Simulation summary

Within r²SCAN+rVV10, MgGa2SiAs4 [I-42m] is found to have a bulk modulus of 71 GPa.

Co3 I1 O14 Y4 [R-3m] was studied in r²SCAN+U, where its bulk modulus equals 170 GPa.

Within r2SCAN, B1 Ni1 V1 [F-43m] is found to have a bulk modulus of 228 GPa.

Within r²SCAN+U, Cu3ZnFe8O16 [P1] is found to have a bulk modulus of 185 GPa.